According to r2SCAN+rVV10, a Nb-on-Zn substitution (Nb_Zn) in MgZnSe₂ (magnesium zinc selenide) in P-4m2 (an ordered alloy) has a distance from the Nb atom to its nearest neighbour, Se (charge +1) of 2.57 Å, a displacement of the Nb atom from the lattice site (charge +1) of 0.01 Å, a distance from the Nb atom to its nearest neighbour, Se (charge 0) of 2.64 Å and a displacement of the Nb atom from the lattice site (charge 0) of 0.08 Å.